Task: estimate the DFT-HSE06 result for the Hf vacancy in baddeleyite-type HfO2 (charge -1, spin 1/2, about C1 symmetry, nucleus: Hf with 7 O at 2.05 to 2.24 Å, 5.77 Å from the atom with the most spin) (remark: the state is in doubt; the isotropic part lacks core polarization).
Answer: hafnium-177 hyperfine interaction tensor eigenvalue closest to zero 0.97 MHz, ¹⁷⁷Hf A-tensor eigenvalue of intermediate magnitude 0.98 MHz and ¹⁷⁷Hf A-tensor eigenvalue of largest magnitude 1.25 MHz